Computed values

An In atom (bonded to 6 O; 3.93 Å from the defect) at an O vacancy holding one H (charge -1; as H on metal; the missing O was bonded to 2 In, 1 Ga and 1 Zn; nearest metals In at 1.7 Å, Zn at 2.2 Å, Ga at 2.3 Å, In at 3.1 Å and Ga at 3.4 Å) in a-InGaZnO (In:Ga:Zn = 2:3:1) was studied in HSE06 on r2SCAN geometries (remark: such values missed their lab check, which had only other elements; a learned potential made the glass; it may ionize in a larger cell; metals trap two of the electrons, and in HSE06 such forms are almost never as stable as charge +1), where its indium-115 quadrupolar coupling C_Q equals 175 MHz.
Cleavage through a sheet of Te on Ru sites in the (0001) plane of hexagonal Ru (P63/mmc) (3.95 Te per nm² or 1 per 4 primitive cells of the plane, neutral cell, cut between atomic planes 2.13 Å apart, with Te on the relaxed surface after cleaving) was studied in DFT (r2SCAN), where its Te Bader charge equals -0.01 e, its shortest tellurium-ruthenium distance equals 2.651 Å and its vertical position of Te with respect to the outermost host atom (positive outward) equals 1.06 Å.
Within RPBE on r2SCAN geometries, Bi_Ru substitutional defect in amorphous Ru50Zr50 (mean over sites) (remark: not checked against measurements; a learned potential made the glass) is found to have a substitution energy relative to bulk Bi and bulk Ru of 0.78 eV.
Within optB88-vdW//rev-vdW-DF2, CO adsorbed on Si-terminated TaSi2(10-12) precovered with 5.9 O per nm² (1.53 nm² cell) (remark: the same calculation in rev-vdW-DF2 missed its lab check on clean surfaces; the surface itself rearranges) is found to have a ΔE_ads (negative for stable adsorption) of -1.40 eV and a ΔE_ads relative to the clean surface (positive = weaker adsorption) of -0.02 eV.
Within DFT (r2SCAN), an O atom (bonded to 4 In at 2.15 to 2.22 Å) in a-InGaZnO (In:Ga:Zn = 5:1:3) (defect-free, quenched sample 5) (remark: such values missed their lab check; a learned potential made the glass) is found to have a NQCC C_Q for ¹⁷O of 3.43 MHz and an electric field gradient asymmetry parameter of 0.67.
wurtzite AlN with Zn on 16.7% of the cation sites and Si on 16.7% of the cation sites ((0001) film at -1% biaxial strain, one quasi-random Al32Zn8Si8N48 cell, uniform polarization reversal through the layered hexagonal structure) was studied in r2SCAN+rVV10 (remark: not checked against measurements), where its energy barrier to polarisation reversal, ΔEb equals 573.3 meV per formula unit, its ΔE between final and initial polarization states, E_final − E_initial, with dopants kept on their original sites equals 0.1 meV per formula unit and its spontaneous polarization Ps (half the switched charge along c) equals 142.7 μC/cm².
Within hybrid DFT (HSE06), Zn at the Ga position complexed with an As monovacancy in zinc-blende GaAs (charge -1, spin 1/2, about Cs symmetry, nucleus: Ga with 4 As at 2.45 to 2.46 Å, 4.15 Å from the atom with the most spin) (remark: this charge is never the stable one; the isotropic part lacks core polarization) is found to have a principal value of A(⁶⁹Ga) closest to zero of 114 MHz, a middle principal value of A(⁶⁹Ga) by magnitude of 115 MHz and a largest-magnitude principal value of the ⁶⁹Ga hyperfine tensor of 131 MHz.
Within DFT (r2SCAN), rhombohedral GeTe (R3m) (polar rhombohedral structure, in shear on (0001) along [-12-10], other stresses relaxed) (remark: past the peak, where the crystal may have given way) is found to have a strain along the plane normal under 6.1% shear of -0.6 %.
a C dangling bond (backed by three Si) near the interface of SiO2 on the polar faces of 4H-SiC (model 3) (0.8 Å into the 4H-SiC from interface 2, the C face, (000-1), of 4H-SiC against SiO2, total charge 0, reaction: C• + H2 → C-H + H) was studied in hybrid DFT (HSE06) (remark: one path at one site in one model; this method missed its lab check), where its forward barrier height equals 0.20 eV, its activation energy for the reverse reaction, Ea,r equals 0.27 eV and its total-energy change from initial to final state equals -0.07 eV.
the gas-phase dissociative electron attachment e⁻ + SbMe2(tBu) → SbMe(tBu)⁻ + CH3 was studied in CCSD(T)//ωB97X-D3(BJ) (remark: not checked against measurements), where its minimum energy thermochemically required for the reaction at 0 K equals 1.44 eV.
an adlayer of atomic P on Al/Cu-terminated θ-CuAl2(101) (1.41 nm² cell) was studied in RPBE//rev-vdW-DF2 (remark: not checked against measurements; the surface itself rearranges; at best metastable in rev-vdW-DF2; may be far too high, as forms that rebuild the surface were set aside), where its average formation energy per adsorbate at a coverage of 14.9 nm⁻², relative to gas-phase PH3 and H2 equals -0.01 eV.
Nb at the Ge position in cristobalite-like GeSe2 (I-42d) was studied in DD-RSH-CAM (remark: this method missed its lab check), where its max. stable charge state q equals 1 e and its minimum stable charge q_min equals -2 e.
Within rev-vdW-DF2, the reaction Al(N(CH3)2)3* + ZrCp2Cl2* → Al(N(CH3)2)3Cl* + ZrCp2Cl* on Al-terminated D023-ZrAl3(110) (remark: this method missed its lab check) is found to have an activation barrier with respect to the separately adsorbed reactants of 1.24 eV.
A C atom (bonded to H and 2 C, and to Ir of the surface; one of 3 alike) of intact adsorbed HfCp(NMe2)3 on clean Ir(111) (coverage 0.98 per nm²) was studied in r2SCAN on r2SCAN+rVV10 geometries (remark: partly dissociated, with a bond stretched by over 18%), where its Bader charge on C in the ground state equals -0.07 e, its Bader charge of C with the core hole (hole charge included) equals -1.02 e and its number of electrons gained by the adsorbate on core-hole formation from Bader analysis, which overestimates the charge transfer equals 0.95.
Within RPBE//r2SCAN+rVV10, the reaction Sc(Me2amd)2* + H(Me2amd)(g) → Sc(Me2amd)3* + H* (on O) (Me2amd = N,N'-dimethylacetamidinate) at a top Sc atom (originally bonded to 5 O) on adsorbate-free Sc2O3(111) (bixbyite) (1.67 nm² cell) (remark: not checked against measurements; a state may be metastable) is found to have a reaction energy of the ligand's uptake of 1.01 eV.
Within optB88-vdW//rev-vdW-DF2, the reaction of gaseous ZrF4 with 4 SiH3N(CH3)2(g) to give solid ZrSi2, 4 CH3NCH2(g), 2 SiF2(g) and 8 H2(g) (remark: this method missed its lab check, putting depositions too far uphill) is found to have a reaction energy (electronic) of 8.07 eV, a reaction free energy ΔG(T = 200 °C, pi = 1 bar for each gas) of 1.70 eV, a reaction free energy ΔG(T = 300 °C, pi = 1 bar for each gas) of 0.58 eV and a reaction free energy ΔG(T = 400 °C, pi = 1 bar for each gas) of -0.55 eV.